First-principles data

LiNbO3-type MgTiO3 (space group R3c), (11-20) surface, 10.1 Å film | r2SCAN meta-GGA | surface energy γ: 1.54 J/m^2
Ge1 Ni5 (space group Cmme, No. 67), (1 1 0) surface plane, 4.0 Å thick | BEEF-vdW | net spin moment: 0.32 μ_B/atom
Cd4 Hg3 S6 Se1 (space group P1, No. 1), Sb_S (site 6 of 6), 1 out of 12 | r2SCAN meta-GGA | energy of substitution: 2.06 eV
Li2 Na1 Sb1 (space group Fm3̄m, No. 225), Li_Sb⁰, relative to the pure elements, supercell of 32 atoms | MACE-MPA-0 (machine-learned potential) | formation energy E_f: 3.14 eV
Be2 S4 Se3 Zn5 (space group R3m, No. 160), Bi_Se (site 1 of 3), 1 out of 9 | HSE06 hybrid DFT (remark: doubtful: a missing or small moment may come from starting with too little spin, or none) | calculated width of the largest electronic gap close to E_F: 1.445 eV | total spin moment per cell: 0.000 Bohr magnetons | largest atomic spin magnetic moment: 0.000 Bohr magnetons
Cr12 Ga1 Sn2 (space group I4/m, No. 87) | HSE06 hybrid DFT | E_form: 0.95 eV/atom
Al2 As3 In1 (space group Cc, No. 9), (0 1 0) surface plane, 12.3 Å thick | HSE03 | calculated band gap E_g: 1.58 eV
Cr1 Mn1 V2 (space group Fm3̄m, No. 225), (1 1 0) surface plane, 8.1 Å thick | HISS (remark: doubtful: it includes the strain energy of another functional's geometry) | surface energy γ: 3.61 J/m^2
FeGa3 (space group P42/mnm), Hg substituting for Ga (3-fold site), 1 in 24 | PET-OMat-S (machine-learned potential) | energy of substitution: 1.14 eV
ordered Hg₀.₅Zn₀.₅S (space group Pmn2₁, No. 31), (1 0 0) surface plane, 9.8 Å thick | PET-MAD-S 1.6 (machine-learned potential) | surface energy γ: 0.34 J/m^2
La1 Nb1 Si3 (space group P6₃/mmc, No. 194), (112̄0) surface plane, 9.3 Å thick | DFT (PBEsol) | density of states N(E) averaged over approximately E_F ± 0.2 eV: 0.752 states/eV per atom
Ag5 Zr1 (space group P4/mmm, No. 123), Cd_Ag (site 3 of 3), 1 out of 20 | DFT (PBEsol) | density of states N(E) averaged over approximately E_F ± 0.4 eV: 0.481 states/eV per atom
hexagonal niobium diboride, Cu_Nb, 1 out of 8 | DFT-LDA (remark: doubtful: it includes the strain energy of another functional's geometry) | energy of substitution: 3.32 eV
B3 Cs1 H3 (space group Fm3̄m, No. 225), Csᵢ⁰, relative to the pure elements, supercell of 28 atoms | DFT (PBEsol) | formation energy E_f: 3.82 eV
Cu4 Hf2 Si4 Ti1 (space group C2/m, No. 12), Cu_Si⁰ (next to 2 Cu, 4 Hf, 1 Si and 2 Ti), supercell size: 33 atoms | HSE06 hybrid DFT | density of states N(E) averaged over approximately E_F ± 0.4 eV: 0.301 states/eV per atom
Ba3 Mg2 (space group P4/mmm, No. 123), (1 0 1) surface plane, 8.4 Å thick | r2SCAN meta-GGA | workfunction: 2.62 eV
Sn2 Sr1 Te3 (space group P3̄m1, No. 164), Oᵢ⁰, supercell size: 24 atoms | M06-HF | calculated width of the largest electronic gap close to E_F: 4.772 eV | calculated E_LUMO − E_HOMO: 4.772 eV
Ba2 Pd4 Sb3 Sc1 (space group P4̄m2, No. 115), v_Ba⁰, supercell size: 30 atoms | r²SCAN+SOC | density of states N(E) averaged over approximately E_F ± 0.4 eV: 0.552 states/eV per atom
Al1 Sc2 Zn2 (space group P4/mbm, No. 127), (1 0 0) surface plane, 10.1 Å thick | DFT (PBEsol) (remark: doubtful) | density of states N(E) averaged over approximately E_F ± 0.2 eV: 0.854 states/eV per atom
FeCoNiAl (space group F-43m), neutral Al-on-Fe antisite, 32-atom cell, from the pure elements | DFT (PBEsol) | formation energy E_f: -1.20 eV
Cl6 Mg1 Mn2 (space group C2/m, No. 12), Cuᵢ⁰, supercell size: 36 atoms | r2SCAN meta-GGA (remark: not the ground state) | calculated width of the largest electronic gap close to E_F: 2.494 eV | calculated E_LUMO − E_HOMO: 0.069 eV
Mo2 Nd1 O8 Tl1 (space group P4/nnc, No. 126), vanadium at the Mo position, 1 out of 4 | DFT (PBEsol) | total spin moment per cell: 5 Bohr magnetons | largest atomic spin magnetic moment: 2.548 Bohr magnetons
Hf1 Se4 Te1, Br_Se (next to 2 Hf and 1 Te) in a sheet, 1 out of 24 | optPBE-vdW | calculated width of the largest electronic gap close to E_F: 1.044 eV | calculated E_LUMO − E_HOMO: 0.000 eV
Al1 Co2 Zr2 (space group Immm, No. 71), (1 0 0) surface plane, 8.0 Å thick | DFT (PBEsol) | density of states N(E) averaged over approximately E_F ± 0.2 eV: 1.015 states/eV per atom